## CaLa2Zn (Immm), (001)-oriented surface, 6.1 Å thin film
HSE06 hybrid DFT results
remark: doubtful
electronic density of states near the Fermi level (within about 0.2 eV): 1.391 states/eV per atom

## HfZrNb2Si2 (I4mm), (100)-oriented surface, 5.7 Å thin film
r2SCAN meta-GGA results
electronic density of states near the Fermi level (within about 0.2 eV): 0.951 states/eV per atom

## RuCuZn2 (R-3m)
HSEsol results
remark: doubtful
electronic density of states near the Fermi level (within about 0.2 eV): 0.308 states/eV per atom

## Hf3RuPd2 (P4/mmm), (110) surface, 9.0 Å film
r2SCAN+SOC results
electronic density of states near the Fermi level (within about 0.2 eV): 0.672 states/eV per atom

## TaW2Mo (Imm2)
DFT (PBEsol) results
electronic density of states near the Fermi level (within about 0.2 eV): 0.380 states/eV per atom
mean magnitude of the group velocity on the Fermi surface: 7.965 10⁵ m/s
G_H: 128.2 GPa
Hill-averaged Young's modulus: 334.2 GPa
VRH Poisson's ratio: 0.303
isotropic aggregate V_P: 5.213 km s⁻¹

## Y2ZrAs3 (I4/mmm), (110)-oriented surface, 11.2 Å thin film
r2SCAN meta-GGA results
electronic density of states near the Fermi level (within about 0.2 eV): 0.278 states/eV per atom

## Zr3Ir2PdAl3, (10-10) surface slab, thickness: approx. 12 Å, indexing: ordered cell, substitution: Ti for outermost Zr
DFT (PBEsol) results
electronic density of states near the Fermi level (within about 0.2 eV): 0.672 states/eV per atom

## TiRhPtAu (I-4m2), (100) surface, 5.9 Å film
DFT (PBEsol) results
electronic density of states near the Fermi level (within about 0.2 eV): 0.930 states/eV per atom

## CaNi2In2 (C2/m), (001)-oriented surface, 9.7 Å thin film
DFT (PBEsol) results
remark: doubtful
electronic density of states near the Fermi level (within about 0.2 eV): 0.653 states/eV per atom

## Sc4SiPS2 (I-4m2), (100)-oriented surface, 13.1 Å thin film
DFT-LDA results
electronic density of states near the Fermi level (within about 0.2 eV): 0.256 states/eV per atom

## Pt4Au (I4/m), (101) surface, 10.0 Å film
r2SCAN+SOC results
electronic density of states near the Fermi level (within about 0.2 eV): 1.281 states/eV per atom

## LaIrAl3 (I4mm), (100)-oriented surface, 4.3 Å thin film
BLYP results
electronic density of states near the Fermi level (within about 0.2 eV): 0.713 states/eV per atom

## Ti5NbIr6 (Immm), (010)-oriented surface, 10.5 Å thin film
r2SCAN meta-GGA results
electronic density of states near the Fermi level (within about 0.2 eV): 0.537 states/eV per atom

## FeCuO (P4/nmm), sheet, 2 layers
DFT-LDA results
remark: not the ground state
electronic density of states near the Fermi level (within about 0.2 eV): 0.729 states/eV per atom
spin polarisation of the electronic states near the Fermi level: -39.14 %
largest atomic spin magnetic moment: 2.780 μ_B

## Ba2Pd6AlSb (R-3m), (11-20) surface, 13.7 Å film
DFT (PBEsol) results
remark: doubtful: the cells may differ in a second way, such as a distortion that only some of them made, so their differences needn't come from the stated change
electronic density of states near the Fermi level (within about 0.2 eV): 0.458 states/eV per atom

## CoAgAl2 (I-4m2), (100)-oriented surface, 11.0 Å thin film
HSE06 hybrid DFT results
electronic density of states near the Fermi level (within about 0.2 eV): 0.196 states/eV per atom

## Cu3Au-type TiIr3
r2SCAN meta-GGA results
electronic density of states near the Fermi level (within about 0.2 eV): 0.648 states/eV per atom
mean magnitude of the group velocity on the Fermi surface: 4.910 10⁵ m/s

## Sc2ZrZn (P4/mmm), (110)-oriented surface, 4.5 Å thin film
HSE06 hybrid DFT results
electronic density of states near the Fermi level (within about 0.2 eV): 0.721 states/eV per atom

## Ca2MgRh2 (P4/mbm)
HSE06 hybrid DFT results
electronic density of states near the Fermi level (within about 0.2 eV): 0.228 states/eV per atom

## SrMnRhGe2, (100) surface slab, roughly 8 Å in thickness, outermost Mn sites occupied by Ti
r2SCAN meta-GGA results
electronic density of states near the Fermi level (within about 0.2 eV): 0.514 states/eV per atom
spin polarisation of the electronic states near the Fermi level: 15.62 %
largest atomic spin magnetic moment: 3.748 μ_B

## SrPt2In2 (C2/m), (010)-oriented surface, 8.8 Å thin film
BEEF-vdW results
electronic density of states near the Fermi level (within about 0.2 eV): 0.539 states/eV per atom

## ZrRh5In4 (P4/mmm), (110)-oriented surface, 6.9 Å thin film
r2SCAN meta-GGA results
electronic density of states near the Fermi level (within about 0.2 eV): 0.560 states/eV per atom

## WNiAl (Cmmm), (100)-oriented surface, 8.1 Å thin film
DFT (PBEsol) results
electronic density of states near the Fermi level (within about 0.2 eV): 0.891 states/eV per atom

## TaFeB4 (P6/mmm)
DFT-LDA results
electronic density of states near the Fermi level (within about 0.2 eV): 0.399 states/eV per atom